{"formula": "MoRu7", "sg": "P-6m2", "case": "(11-20) surface, 4.1 Å film", "xc": "DFT-PBEsol", "mean density of states in a window of roughly ±0.2 eV centred on E_F [states/eV per atom]": 1.210}
{"formula": "Sc2GeSe", "sg": "R-3m", "case": "neutral Se vacancy, 28-atom cell, from the pure elements", "xc": "DFT-PBEsol", "ΔE_f [eV]": 4.4}
{"formula": "HfPd₂Cu", "sg": "P4/mmm, no. 123", "case": "(110) slab, slab thickness = 9.4 Å", "xc": "DFT-PBEsol", "work function Φ [eV]": 4.4}
{"formula": "Ga8N", "sg": "I4/mmm", "xc": "DFT-PBEsol", "volume per atom [Å³/atom]": 16}